According to r²SCAN+D4, BGO (Bi4Ge3O12) has a bulk modulus B0 of 61 GPa.
According to r²SCAN+D4, body-centered cubic Mo has a bulk modulus B0 of 278 GPa. Experimentally, it has a bulk modulus of 261 GPa (293 K).
According to r²SCAN+D3, trigonal MgBr2 in P-3m1, No. 164 has an E_form of -1.72 eV per atom. As measured, it has a formation enthalpy of -524.5 kJ/mol (298 K).
At the vdW-DF3-opt2 level, rhombohedral BiFeO3 in R3c shows an E_form of -1.39 eV per atom.